Calculated properties

substitutional C on the Si site near the SiO₂/4H-SiC(11̄00) interface (0.3 Å into the 4H-SiC from interface 2, at a site bonded to 3 C + 1 O) was studied in HISS (remark: one site in one model; a metastable level in HSE06; the same calculation in HSE06 missed its lab check), where its ε(+1/0) − E_VBM, 4H-SiC equals 0.57 eV.